InAlBAs3 in P3m1, P3m1 order with 33% unlike pairs by DFT-LDA => DOS within ~0.4 eV of E<sub>F</sub> 0.071 states/eV per atom
intermetallic AgNi<sub>3</sub>Cu<sub>2</sub> in P-3m1, No. 164 by MVS => DOS within ~0.4 eV of E<sub>F</sub> 1.056 states/eV per atom, DOS spin polarization near E<sub>F</sub> -70.02 %, largest local spin magnetic moment μ<sub>spin</sub> 0.581 Bohr magnetons
intermetallic TaPd<sub>2</sub>Cu in Fmmm, No. 69, using the VPd<sub>2</sub>Cu cell parameters by GGA-PBEsol (remark: doubtful: it relaxed to a cell whose proportions differ from the given one's by over 8%) => DOS within ~0.4 eV of E<sub>F</sub> 0.501 states/eV per atom
intermetallic Mn<sub>4</sub>CoRh<sub>7</sub>Al<sub>4</sub> in P-43m, No. 215, using the Mn<sub>4</sub>CoCu<sub>7</sub>Al<sub>4</sub> cell parameters by r²SCAN => DOS within ~0.4 eV of E<sub>F</sub> 0.489 states/eV per atom, DOS spin polarization near E<sub>F</sub> 64.55 %, largest local spin magnetic moment μ<sub>spin</sub> 3.510 Bohr magnetons
intermetallic HfZrIn<sub>6</sub> in P4/mmm, No. 123 by r²SCAN => DOS within ~0.4 eV of E<sub>F</sub> 0.291 states/eV per atom, energy difference ΔE with respect to the P4/nmm ordered configuration 0.110 meV/atom
tantalum vanadium cobalt germanide (TaV<sub>3</sub>Co<sub>4</sub>Ge<sub>4</sub>) in Pm, No. 6 by HSE => DOS within ~0.4 eV of E<sub>F</sub> 0.313 states/eV per atom
intermetallic Sr<sub>2</sub>AgHgBi<sub>2</sub> in P3m1, No. 156, (0001) in-plane biaxial strain of +1.5%, no out-of-plane cell relaxation by r²SCAN => DOS within ~0.4 eV of E<sub>F</sub> 0.235 states/eV per atom, strain-induced change in total energy 4.738 meV/atom, mean biaxial stress (tension positive) 1.526 GPa
C4 Hf2 Mo1 Si1 in P3m1, No. 156, P3m1 site ordering, fraction of unlike pairs = 30% by GGA-PBEsol => DOS within ~0.4 eV of E<sub>F</sub> 0.346 states/eV per atom, total energy with respect to the P3m1 configuration with 40% unlike-atom pairs 7.909 meV/atom
intermetallic V<sub>3</sub>FeCo<sub>4</sub> in I4/mmm, No. 139 by r²SCAN (remark: doubtful) => DOS within ~0.4 eV of E<sub>F</sub> 0.923 states/eV per atom, largest local spin magnetic moment μ<sub>spin</sub> 2.380 Bohr magnetons
intermetallic TaWNi<sub>12</sub>Ga<sub>2</sub> in I4/mmm, No. 139 by WC => DOS within ~0.4 eV of E<sub>F</sub> 0.559 states/eV per atom
intermetallic CoPt<sub>3</sub> in Pm-3m, No. 221, ferromagnetic alignment by GGA-PBEsol => DOS within ~0.4 eV of E<sub>F</sub> 1.330 states/eV per atom, DOS spin polarization near E<sub>F</sub> -42.10 %, largest local spin magnetic moment μ<sub>spin</sub> 1.903 Bohr magnetons [experiment: CoPt3 (L1_2 ordered, Pm-3m): ordered moment 1.64 μB (for Co, bulk, chemically ordered, polarized neutron scattering)]
As1 In8 P3 Pb2 in Pm, No. 6 by vdW-DF2 => DOS within ~0.4 eV of E<sub>F</sub> 0.429 states/eV per atom
Pt3 Se6 Te2 Ti1 in P3m1, No. 156, using the HfPt<sub>3</sub>Se<sub>6</sub>Te<sub>2</sub> cell parameters by rev-vdW-DF2 => DOS within ~0.4 eV of E<sub>F</sub> 0.450 states/eV per atom, DOS spin polarization near E<sub>F</sub> 7.99 %, largest local spin magnetic moment μ<sub>spin</sub> 0.147 Bohr magnetons
intermetallic Pt<sub>5</sub>Ni<sub>3</sub> in Cmmm, No. 65, ferromagnetic by BLYP => DOS within ~0.4 eV of E<sub>F</sub> 1.455 states/eV per atom, DOS spin polarization near E<sub>F</sub> -33.69 %, largest local spin magnetic moment μ<sub>spin</sub> 0.663 Bohr magnetons
CdSnAs<sub>2</sub> (cadmium tin arsenide) in Ama2, No. 40, ε<sub>biax</sub> = -1.5% in the (001) plane by r²SCAN => DOS within ~0.4 eV of E<sub>F</sub> 0.097 states/eV per atom, strain-induced change in total energy 2.842 meV/atom, mean biaxial stress (tension positive) -1.008 GPa
intermetallic Sc<sub>2</sub>IrNi<sub>2</sub>Pt in C2/c, No. 15 by r²SCAN+rVV10 => DOS within ~0.4 eV of E<sub>F</sub> 0.814 states/eV per atom
Ti2Nb2WRu3 in P4mm, P4mm order with 17% unlike pairs by HSE => DOS within ~0.4 eV of E<sub>F</sub> 0.371 states/eV per atom
intermetallic V<sub>9</sub>Nb<sub>2</sub> in C2/m, No. 12, pressurized to 3 GPa by vdW-DF3-opt2 => DOS within ~0.4 eV of E<sub>F</sub> 1.580 states/eV per atom
Ni2In in Pnma, +1% uniaxial strain along [001] by GGA-PBEsol => DOS within ~0.4 eV of E<sub>F</sub> 0.778 states/eV per atom, strain-induced change in total energy 0.634 meV/atom, tension-positive uniaxial stress 1.517 GPa
CsCl-type cobalt monosilicide, alternating spin-up and spin-down (001) planes by r²SCAN => DOS within ~0.4 eV of E<sub>F</sub> 0.449 states/eV per atom, largest local spin magnetic moment μ<sub>spin</sub> 0.591 Bohr magnetons
intermetallic CaNi<sub>5</sub>AlGa in Cmcm, No. 63 by r²SCAN => DOS within ~0.4 eV of E<sub>F</sub> 0.629 states/eV per atom
tetragonal AuMn₃N in P4̄m2, #115 by r²SCAN (remark: doubtful: the average over energy may be far from the value at the Fermi level itself, and can even change the other way) => DOS within ~0.4 eV of E<sub>F</sub> 0.497 states/eV per atom
intermetallic MnPb<sub>4</sub> in Fmmm, No. 69, using the MnSn<sub>4</sub> cell parameters by PBEsol+SOC => DOS within ~0.4 eV of E<sub>F</sub> 0.589 states/eV per atom, largest local spin magnetic moment μ<sub>spin</sub> 2.728 Bohr magnetons, magnitude of the largest atomic orbital magnetic moment 0.187 Bohr magnetons
cobalt platinum oxide (CoPtO<sub>4</sub>) in I4<sub>1</sub>md, No. 109, ferromagnetic by r²SCAN (remark: doubtful) => DOS within ~0.4 eV of E<sub>F</sub> 0.407 states/eV per atom
yttrium aluminum oxide (Y<sub>6</sub>Al<sub>3</sub>O<sub>2</sub>) in I4/mmm, No. 139 by AM05 => DOS within ~0.4 eV of E<sub>F</sub> 0.585 states/eV per atom
intermetallic Cd<sub>2</sub>Ga<sub>2</sub>Sn<sub>3</sub> in P1, No. 1 by r²SCAN => DOS within ~0.4 eV of E<sub>F</sub> 0.413 states/eV per atom, total energy with respect to the P-1 configuration with 50% unlike-atom pairs 3.699 meV/atom
intermetallic Mn<sub>2</sub>Fe<sub>2</sub>Al<sub>7</sub> in C2/m, No. 12 by BEEF-vdW => DOS within ~0.4 eV of E<sub>F</sub> 0.637 states/eV per atom, DOS spin polarization near E<sub>F</sub> -21.26 %, largest local spin magnetic moment μ<sub>spin</sub> 1.835 Bohr magnetons
copper tungsten selenide (Cu<sub>2</sub>WSe<sub>5</sub>) in C2/m, No. 12 by SOGGA11 => DOS within ~0.4 eV of E<sub>F</sub> 0.469 states/eV per atom
intermetallic Sr<sub>2</sub>PdGa<sub>3</sub> in Fmmm, No. 69 by rMS-RPBEl => DOS within ~0.4 eV of E<sub>F</sub> 0.626 states/eV per atom
C₁₂H₈Br₂AgN₄ in P1̄, #2, on the lattice of C12H8Br2CuN4 by DFT-LDA (remark: doubtful: a missing or small moment may come from starting with too little spin, or none) => DOS within ~0.4 eV of E<sub>F</sub> 0.104 states/eV per atom
ruthenium silicide (RuSi<sub>2</sub>) in Immm, No. 71 by GGA-PBEsol => DOS within ~0.4 eV of E<sub>F</sub> 0.222 states/eV per atom
CaCrCoC2 in I-4m2, spins parallel by r²SCAN-L => DOS within ~0.4 eV of E<sub>F</sub> 0.549 states/eV per atom, DOS spin polarization near E<sub>F</sub> -18.78 %